DFT results

| compound | symmetry | functional | result |
|---|---|---|---|
| Ir8AgAu | P2/m | PBEsol | Debye temperature from elastic constants 356.8 K |
| Ni2AuCuSn4 | P312 | r2SCAN | volume 19 Å^3/atom |